Q: What does r²SCAN+rVV10 give for Hf0.5Zr0.5O2 in the tetragonal P42/nmc structure with Er replacing 6.25% of the cations, charge-balanced by vacancies on 1.56% of the O sites (Hf15Zr15Er2O63 SQS supercell, one configuration, matched to the polar phase's (111) plane at -2% biaxial strain, own lowest-energy orientation) (remark: the tetragonal cell is distorted, and is tetragonal only on average)?
A: The mean Bader charge on Er atoms is 2.23 e, the mean Bader charge on Hf atoms is 2.73 e, the mean Bader charge on Zr atoms is 2.69 e and the mean Bader charge on O atoms is -1.36 e.